DFT results

According to DFT (PBE), MoWTiHfSi4 (#25) (1 + 1 superlattice) has a density of electronic states g(E) within roughly 0.4 eV on either side of the Fermi level of 0.456 states/eV per atom.
At the TPSS level, ordered Hf0.5Ti0.5Ge (#51) shows a density of electronic states g(E) within roughly 0.4 eV on either side of the Fermi level of 0.515 states/eV per atom.
At the DFT (PBEsol) level, Co3Mn (#221) (remark: doubtful) shows a density of electronic states g(E) within roughly 0.4 eV on either side of the Fermi level of 1.784 states/eV per atom.
At the DFT (PBEsol) level, AgCu2In (P4/mmm) shows a density of electronic states g(E) within roughly 0.4 eV on either side of the Fermi level of 0.288 states/eV per atom.
According to rev-vdW-DF2, Zr2S2SeTe (#8) has a density of electronic states g(E) within roughly 0.4 eV on either side of the Fermi level of 0.221 states/eV per atom.
According to SCAN, Al4NiRhRuCu (#6) (2 + 2 superlattice) has a density of electronic states g(E) within roughly 0.4 eV on either side of the Fermi level of 0.324 states/eV per atom.
At the DFT (PBE) level, Cu3TeSe (#25) (3 + 3 superlattice) shows a density of electronic states g(E) within roughly 0.4 eV on either side of the Fermi level of 0.429 states/eV per atom.
According to r2SCAN+rVV10, ZrHfCN (#12) (1 + 1 superlattice) has a density of electronic states g(E) within roughly 0.4 eV on either side of the Fermi level of 0.221 states/eV per atom.
At the LAK level, SrTl2 (P63/mmc) shows a density of electronic states g(E) within roughly 0.4 eV on either side of the Fermi level of 0.221 states/eV per atom.
At the DFT (PBEsol) level, RuZrSn2O6 (#160) shows a density of electronic states g(E) within roughly 0.4 eV on either side of the Fermi level of 0.353 states/eV per atom, a degree of spin polarisation around E_F of -61.88 % and a max. atomic spin moment m_s of 1.030 μ_B.
At the DFT (PBEsol) level, PtSnPd2Te4 (#6) (1 + 1 superlattice) shows a density of electronic states g(E) within roughly 0.4 eV on either side of the Fermi level of 0.514 states/eV per atom.
At the DFT (PBEsol) level, cubic Laves phase Co2Hf shows a density of electronic states g(E) within roughly 0.4 eV on either side of the Fermi level of 1.287 states/eV per atom, a degree of spin polarisation around E_F of -34.41 % and a max. atomic spin moment m_s of 0.684 μ_B.